DFT results

| Compound | Space group | Case | Functional | Remark | Result | experimental value |
|---|---|---|---|---|---|---|
| trigonal Ge2HfN2Zr3 | P3m1 | - | MACE-MPA-0 (machine-learned potential) | - | ΔH_f -1.18 eV/atom | - |
| LiYTe2 | I41/amd | - | PBEsol | doubtful | total (electronic + ionic) dielectric constant 21.7 | - |
| tetragonal GeSi4Sn | I-4m2 | - | r2SCAN | - | ΔH_f 0.09 eV/atom | - |
| Al3GaSi2O10 | Pnn2 | - | r2SCAN | - | atomic volume 10.9 A^3/atom | - |
| Nb2TiSiC4 | P3m1 | +4.5% shear strain between [1-100] and [0001] | r2SCAN | - | electronic DOS in a window of about ±0.2 eV centered on the Fermi energy 0.420 states/eV per atom; strain energy E_s 4.954 meV/atom; shear stress 2.846 GPa | - |
| rhombohedral Cl6Rb2Zr | R-3 | - | r2SCAN | - | total (electronic + ionic) dielectric constant 7.4 | - |
| AlB2-type B2Nb | P6/mmm | +3.6% shear strain between [11-20] and [0001] | BLYP | - | computed electronic band gap 0.00 eV | unstrained B2Nb (AlB2 type, P6/mmm): band gap = 0 eV (a metal, no gap) |
| tetragonal Cd3S2Se | P-4m2 | - | r2SCAN | - | computed smallest valence-to-conduction band gap at the same k-point 1.273 eV | - |
| tetragonal HfMg2Zn3 | P4/mmm | - | HSE06 | doubtful: it includes the strain energy of another functional's geometry | ΔH_f -0.11 eV/atom | - |
| orthorhombic BGa3P3Sb | Amm2 | on the lattice of Al3BP3Sb | RS-DDH | - | computed electronic band gap 1.36 eV | - |
| rhombohedral Ag2Cl6Zr | R-3 | - | LDA | doubtful: it includes the strain energy of another functional's geometry | ΔH_f -1.33 eV/atom | - |
| triclinic Nb5S12TaZr2 | P1 | - | PBEsol | - | computed electronic band gap 0.27 eV | - |